Calculated properties

Within r2SCAN+rVV10, AuCsSiSe3 (C2/m, no. 12) is found to have a ΔE(VB1–VB2) of 0.14 eV.
Within r2SCAN+rVV10, Ti2K2Se5 (C2/c, no. 15) is found to have a ΔE(VB1–VB2) of 0.00 eV.
Within r2SCAN, SnSc3Na3O8 (R-3m, no. 166) is found to have a ΔE(VB1–VB2) of 0.00 eV.
Within r2SCAN+rVV10, C3H8N10O4 (P-1) is found to have a ΔE(VB1–VB2) of 0.02 eV.
Within r2SCAN+rVV10, Ba3Al2As4 (C2/c) is found to have a ΔE(VB1–VB2) of 0.20 eV.
C24H16Au2N8Pt (P-1, no. 2) was studied in r2SCAN+rVV10, where its ΔE(VB1–VB2) equals 0.65 eV.
Within r2SCAN+rVV10, K3TlCl4 (I4/mmm) is found to have a ΔE(VB1–VB2) of 1.74 eV.
Within r2SCAN+rVV10, Cu2KAsBr6 (R-3, no. 148) is found to have a ΔE(VB1–VB2) of 0.00 eV.